First-principles data

| formula | space group | case | theory | remark | result |
|---|---|---|---|---|---|
| bare Cu(111) | - | N atom (bonded to 3 Cu of the surface) of adsorbed atomic N, coverage 1.14 per nm² | RPBE ΔSCF on r2SCAN+rVV10 geometries | - | core-level N 1s binding energy (from the Fermi level, calibrated to one measured line) 395.77 eV |
| an isolated pair of neutral Mg and Sr atoms | - | lowest electronic state found | scalar-relativistic r2SCAN | - | energy of the next electron configuration found above the lowest (0.3 Å apart) 0.97 eV; energy of the next electron configuration found above the lowest (0.35 Å apart) 0.99 eV; energy of the next electron configuration found above the lowest (0.6 Å apart) 0.49 eV; energy of the next electron configuration found above the lowest (0.7 Å apart) 0.31 eV; energy of the next electron configuration found above the lowest (0.8 Å apart) 0.59 eV; energy of the next electron configuration found above the lowest (0.9 Å apart) 0.56 eV |
| freestanding (101)-oriented rutile SnO2 (P42/mnm) film 6 cation layers thick | - | 2 F in place of one O, substitution density 1 per 27 Å² on each surface | r2SCAN+rVV10 | not checked against measurements; the k-mesh can miss a band edge | electron affinity (from the bulk band edge, mean of both faces) 7.33 eV |
| an extra Sb atom in amorphous InGaZnO4 | - | Fermi level at mid-gap | PBEsol on r2SCAN geometries | not checked against measurements; a learned potential made the glass; the cell was lower at charge +3 and +4, which isn't counted | most stable charge state 5 e |
| a-In–Ga–Zn–O with cation ratio In:Ga:Zn = 2:1:1 | - | O atom (bonded to 4 In at 2.11 to 2.27 Å), undefected host, quenched structure no. 2 | HSE06 on r2SCAN geometries | such values missed their lab check; a learned potential made the glass | quadrupole coupling C_Q of ¹⁷O -2.59 MHz |
| Si–Si bond scission by NH2O⁻ in water for the silicon model cluster SiH(SiH3)2–SiH3 | - | associative pathway, 3 additional explicit waters, etchant concentration 1 mol/L | B3LYP-D4/C-PCM | this method missed its lab check | Gibbs energy rise at 25 °C (between the two points that set ωB97M-V's barrier) 87.7 kJ/mol |
| freestanding Hf0.5Zr0.5O2 membrane with (110) faces and 6 cation layers, derived from the tetragonal P42/nmc polymorph | - | 1 O replaced (2 Cl for each) per 26 Å² surface cell per side, layer-by-layer Hf/Zr ordering, indices of the 3.6 × 3.6 × 5.2 Å bulk cell | PBEsol on r2SCAN+rVV10 geometries | not checked against measurements; the film left that phase as it relaxed, and what it became depends on the search | excess energy per surface area (mean of both faces, relative to the crystal and free HCl and H2O at 0 K) 0.814 J/m²; energy relative to the bulk monoclinic (P21/c) phase and free HCl and H2O at 0 K 328.7 meV per cation; energy change from the bare film (per O replaced by 2 Cl, taking up HCl and giving off H2O, negative if favorable) -1.717 eV; magnitude of the difference between its faces' vacuum levels 0.00 eV |
| zincblende InP | F-43m | W_In defect | r2SCAN+rVV10 | this charge state isn't settled | Bader charge of the W atom (defect charge 0) 1.05 e |
| cubic Au | Fm-3m | (110)[001] shear loading, all other σ_ij = 0 | r2SCAN | past the first instability in r2SCAN | true shear stress (at 10.5% shear strain) 1.97 GPa; true shear stress (at 12.2% shear strain) 2.08 GPa; true shear stress (at 14% shear strain) 2.12 GPa; true shear stress (at 15.8% shear strain) 2.07 GPa; true shear stress (at 17.5% shear strain) 1.98 GPa |
| amorphous InGaZnO4 of low density (4.75 g/cm³) | - | O atom (bonded to 1 In, 1 Ga and 1 Zn at 1.78 to 2.16 Å), defect-free, quenched sample 8 | r2SCAN with semicore states | such values missed their lab check; a learned potential made the glass | quadrupole coupling C_Q of ¹⁷O 4.73 MHz |
| monoclinic Al7InN8 | Cm | Si_i defect, ordered alloy | HSE06 | a lower state may be missing; this method missed its lab check | lowest stable charge -2 e |
| gas-phase reaction GeH2(PH3) → GeH2 + PH3 | - | - | a collision-limit estimate on r2SCAN-D4//PBE0-D3(BJ) | not checked against measurements | log10 of an upper bound on the high-pressure rate constant in s⁻¹ (200 °C) 5.2; log10 of an upper bound on the high-pressure rate constant in s⁻¹ (300 °C) 7.1; log10 of an upper bound on the high-pressure rate constant in s⁻¹ (400 °C) 8.5 |
| gas-phase dissociative electron attachment e⁻ + n-C3F7I → CF2ICF2⁻ (as loosely held pieces) + CF3 | - | parent molecule: heptafluoro-1-iodopropane | B2GP-PLYP-D3(BJ)//ωB97X-D3(BJ) | not checked against measurements | thermochemical threshold energy at 0 K 0.66 eV |
| gaseous MgCp(NHMe) | - | - | PBE0-D3(BJ) | - | dipole moment 0.89 D; HOMO energy -5.38 eV; calculated HOMO-LUMO gap 4.88 eV; zero-point energy 358.9 kJ/mol; standard entropy at 298 K 396 J/(mol K); harmonic wavenumber of the strongest infrared band 804 cm-1 |
| dissociation of adsorbed Si2Cl6 into 2 adsorbed SiCl3 on the Si-terminated TaSi2(10-12) surface | - | - | optB88-vdW//rev-vdW-DF2 | the same calculation in rev-vdW-DF2 missed its lab check; a lower path, on which other bonds change too, may exist; DFT didn't follow the whole path | activation barrier from the adsorbed reactant 0.66 eV; energy of the transition state relative to the gas-phase reactant -0.01 eV |
| anatase (TiO2) | - | Sn_Ti defect, most stable configuration of each charge state | DD-r2SCAN | not checked against measurements | transition level above valence band (+1/0) 0.78 eV; pressure coefficient of the transition level's height above the valence band (+1/0) -8 meV/GPa; pressure coefficient of the transition level's depth below the conduction band (+1/0) 6 meV/GPa |